Calculated properties

| Crystal | Symmetry | Theory | Result | measured |
|---|---|---|---|---|
| Pd₃Ga | Pm-3m | DFT (PBE) | density 10.70 g cm⁻³; decomposition energy ΔE_d (compound minus competing phases) 49 meV atom⁻¹; cohesive energy per atom 3.89 eV per atom; electronic density of states at the Fermi level N(E_F) 0.95 per eV per atom | - |
| CuMnO₂ | C2/m | r2SCAN meta-GGA | density 5.46 g cm⁻³; decomposition energy ΔE_d (compound minus competing phases) -12 meV atom⁻¹; cohesive energy per atom 4.72 eV per atom | density 5.49 g/cm³ (crednerite, calculated from cell) |
| LiRhTiO₄ | Imma | r2SCAN meta-GGA | density 4.98 g cm⁻³; decomposition energy ΔE_d (compound minus competing phases) -3 meV atom⁻¹; cohesive energy per atom 5.56 eV per atom | LiRhTiO4 (spinel, Fd-3m): density 4.94 g/cm³ (X-ray) |
| LiYPtGe | F-43m | DFT (PBE) | density 8.01 g cm⁻³; cohesive energy per atom 4.45 eV per atom; electronic density of states at the Fermi level N(E_F) 0.49 per eV per atom | - |
| 1T-platinum disulfide | - | r2SCAN+rVV10 | density 7.68 g cm⁻³; decomposition energy ΔE_d (compound minus competing phases) -99 meV atom⁻¹; cohesive energy per atom 4.54 eV per atom | density 7.85 g/cm³ (300 K), cohesive energy 4.25 eV per atom (heats of formation) |
| Na₂MnTeO₆ | P-31c | r2SCAN meta-GGA | density 4.54 g cm⁻³; decomposition energy ΔE_d (compound minus competing phases) -67 meV atom⁻¹; cohesive energy per atom 4.23 eV per atom | - |
| CsAgHg₂I₆ | P2₁ | r2SCAN+rVV10 | density 5.77 g cm⁻³; decomposition energy ΔE_d (compound minus competing phases) 27 meV atom⁻¹; cohesive energy per atom 2.01 eV per atom | - |
| Lu₂SnTe₄ | P2/c | r2SCAN+rVV10 | density 6.96 g cm⁻³; decomposition energy ΔE_d (compound minus competing phases) 35 meV atom⁻¹; cohesive energy per atom 4.39 eV per atom | - |